DFT results

We ran r²SCAN on Pt6SnPb (space group P4/mmm) and found that its calculated density is 18.50 g/cc, its mean distance to the closest neighbouring atom is 2.842 Å, its mean bond length at the Sn site for 12-fold coordination is 2.853 Å and its mean bond length at the Pb site for 12-fold coordination is 2.895 Å.

When Nb3VSe8 (space group Imm2) is calculated with rVV10, the calculated density is 5.871 g/cc, the mean distance to the closest neighbouring atom is 2.606 Å, the a is 3.485 Å, the length of lattice vector b is 25.87 Å, the unit-cell parameter c is 6.032 Å and the mean bond length at the Nb site for 6-fold coordination is 2.633 Å.

We ran r²SCAN on Mg5Ag6Pb (space group C2/m) and found that its calculated density is 7.153 g/cc, its mean distance to the closest neighbouring atom is 2.824 Å and its mean bond length at the Pb site for 14-fold coordination is 3.170 Å.

When Ta4CrW3N4 (space group I4mm) is calculated with r²SCAN, the calculated density is 15.83 g/cc, the mean distance to the closest neighbouring atom is 2.171 Å, the a is 4.329 Å, the unit-cell parameter c is 15.49 Å, the average distance from Cr to the nearest atom is 2.098 Å and the average distance from W to the nearest atom is 2.184 Å.

When Sn2SiGeS4Se4 (space group P1) is calculated with HSE06+D3, the calculated density is 4.723 g/cc, the mean distance to the closest neighbouring atom is 2.437 Å, the a is 7.114 Å, the length of lattice vector b is 7.170 Å, the unit-cell parameter c is 7.161 Å and the mean bond length at the Ge site for 6-fold coordination is 2.497 Å.

When BaCa2ScTi2O9 (space group P-3m1) is calculated with r²SCAN, the calculated density is 4.450 g/cc, the mean distance to the closest neighbouring atom is 2.090 Å, the a is 5.633 Å, the unit-cell parameter c is 6.820 Å, the mean bond length at the Ba site for 12-fold coordination is 2.835 Å and the mean bond length at the Ca site for 12-fold coordination is 2.796 Å.

We ran r²SCAN on La4Pt2Pd2As3P (space group Imm2) and found that its calculated density is 8.826 g/cc, its mean distance to the closest neighbouring atom is 2.721 Å, its a is 4.354 Å, its length of lattice vector b is 16.18 Å, its unit-cell parameter c is 7.553 Å and its mean bond length at the P site for 3-fold coordination is 2.460 Å.

We ran rVV10 on GeTe (space group P21) and found that its calculated density is 5.186 g/cc, its mean distance to the closest neighbouring atom is 2.628 Å and its mean bond length at the Ge site for 4-fold coordination is 2.629 Å. When GeTe (R3m) is measured, the density is 6.14 g/cm³.

We ran r²SCAN on Ag4Cu2AsPSe8 (space group C2) and found that its calculated density is 5.650 g/cc, its mean distance to the closest neighbouring atom is 2.403 Å, its a is 8.420 Å, its length of lattice vector b is 10.74 Å, its unit-cell parameter c is 8.429 Å and its angle β between the conventional lattice vectors a and c is 90.11 deg.

We ran HSE06 on Fr4NaLi3Te4 (space group I-42m) and found that its calculated density is 5.276 g/cc, its mean distance to the closest neighbouring atom is 3.245 Å, its a is 7.311 Å, its unit-cell parameter c is 17.03 Å, its mean bond length at the Na site for 4-fold coordination is 3.075 Å and its mean bond length at the Li site for 4-fold coordination is 2.955 Å.

We ran r²SCAN on LaNiPt3Ga6 (space group P-6m2) and found that its calculated density is 10.91 g/cc, its mean distance to the closest neighbouring atom is 2.574 Å, its a is 7.287 Å, its unit-cell parameter c is 3.976 Å, its mean bond length at the Pt site for 8-fold coordination is 2.674 Å and its mean bond length at the Ni site for 8-fold coordination is 2.509 Å.

We ran GGA-PBEsol on RbLiH2Br4 (space group I222) and found that its calculated density is 3.237 g/cc, its mean distance to the closest neighbouring atom is 2.041 Å, its a is 6.059 Å, its length of lattice vector b is 8.004 Å, its unit-cell parameter c is 8.759 Å and its average distance from Br to the nearest atom is 1.714 Å.